DFT results

B-Nb$_{2}$O$_{5}$ (space group #15), rhenium-for-niobium substitution ($\mathrm{Re_{Nb}}$)
functional: r2SCAN
remark: the spin is unsure; this charge state isn't settled
Re local moment for q = +1 (PAW sphere): 0.69 μ_B
Re local moment for q = 0 (PAW sphere): 1.37 μ_B
Re local moment for q = -1 (PAW sphere): 2.09 μ_B
Re local moment for q = -3 (PAW sphere): 0.98 μ_B